| compound | space group | system | method | result |
|---|---|---|---|---|
| SnTe3 | P21/m | (012) surface | r²SCAN+rVV10 | surface energy σ 0.3 J m⁻² |
| rock-salt YN | Fm-3m | - | DFT (r2SCAN) | electronic part of the relative permittivity at the r²SCAN level 9.58 |